First-principles data

Q: What does DFT-r2SCAN give for Ba1 Ir1 Sn2 in Cmcm?
A: The EFG tensor eigenvalue V_zz for Ir is -10.1 ×10²¹ V/m² and the Ir quadrupolar asymmetry parameter η_Q is 0.96.

Task: estimate the DFT-r2SCAN result for Au1 Ni2 Pt9 in P4/mmm.
Answer: EFG tensor eigenvalue V_zz for Au 2.31 ×10²¹ V/m² and Au quadrupolar asymmetry parameter η_Q 0.00